Simulation summary

MACE-MPA-0 (machine-learned potential) gives Ag2CoSn (space group F-43m) a lowest optical phonon frequency at Γ (imaginary shown as negative) of 107.2 cm⁻¹.
PET-MAD-S 1.6 (machine-learned potential) predicts that Sc<sub>2</sub>InGaO<sub>6</sub> (space group P-3m1) (uniaxially strained by +1.5% along [11-20]) has a volume of 12.2 Å³ per atom.
PBE gives In2GaN3 (space group Cm) (-2.4% uniaxial strain along [001]) a unit-cell edge length a of 12.85 Å, a b-axis length of 3.468 Å, a lattice parameter c of 8.008 Å, a density of 6.564 g/cm3, a mean nearest-neighbor separation of 2.050 Å and a distance from gallium to the closest atom in its first coordination shell of 1.951 Å.
GFN1-xTB (tight binding) gives Ga2PAs (space group P3m1) a volume of 23.2 Å³ per atom.
PBEsol predicts that LaPt (space group Cmcm) has a volume of 24.3 Å³ per atom.
GW (G0W0 from LDA) gives wurtzite SiGe (space group P63mc) a calculated minimum direct band gap of 0.850 eV.
LDA gives CoAl (space group Pm-3m) (fixed RhAl cell) an electronic density of states near the Fermi level (within about 0.2 eV) of 0.612 states/eV per atom, a mean Fermi speed of 2.717 10⁵ m/s and a largest atomic spin magnetic moment of 0.000 μB.
HSE06@PBE predicts that InGa2Al3N6 (space group P3m1) (-3% uniaxial strain along [0001]) has a calculated band gap E<sub>g</sub> of 2.57 eV.
PBE gives SnSiGe<sub>2</sub> (space group Pmm2) (at p = 1 GPa) a calculated band gap E<sub>g</sub> of 0.00 eV.
PBE predicts that a two-dimensional crystal of Sn<sub>2</sub>SSe (+0.8% in-plane uniaxial strain perpendicular to the shortest lattice vector) has a unit-cell edge length a of 4.124 Å, a b-axis length of 4.505 Å, a mean nearest-neighbor separation of 2.677 Å, a z<sub>max</sub> − z<sub>min</sub> of the atomic positions of 8.474 Å, a distance from sulfur to the closest atom in its first coordination shell of 2.614 Å and a maximum first-shell bond length around sulfur of 2.708 Å.
LDA gives La<sub>3</sub>YFe<sub>4</sub>O<sub>12</sub> (space group Im-3m) a net magnetization of 0.50 μB per atom.
PBEsol predicts that YCr<sub>6</sub>Ge<sub>6</sub> (space group P6/mmm) (uniaxially strained by -0.5% along [0001]) has a volume of 13.9 Å³ per atom.
rev-vdW-DF2 gives a two-dimensional crystal of SnGeSeTe (+1.6% uniaxial strain along the shortest lattice vector) a calculated minimum direct band gap of 0.734 eV.
PBE gives Mn<sub>2</sub>FeCo<sub>3</sub>Ni<sub>6</sub> (space group Pmm2) ((001) in-plane biaxial strain of +1.6%) an electronic density of states near the Fermi level (within about 0.4 eV) of 1.083 states/eV per atom, a spin polarisation near the Fermi level of -22.05 %, a largest atomic spin magnetic moment of 3.106 μB, an energy difference ΔE with respect to the unstrained lattice of 3.810 meV/atom and an average in-plane stress (tensile positive) of 3.383 GPa.
MACE-MPA-0 (machine-learned potential) gives CsRbMg<sub>2</sub>Cl<sub>6</sub> (space group P-6m2) ((0001) in-plane biaxial strain of -2%) an energy difference ΔE with respect to the unstrained lattice of 2.428 meV/atom and an average in-plane stress (tensile positive) of -0.722 GPa.
PBE predicts that HfZrGeSiO<sub>8</sub> (space group I-4) (uniaxially strained by +2.25% along [100]) has a volume of 10.4 Å³ per atom.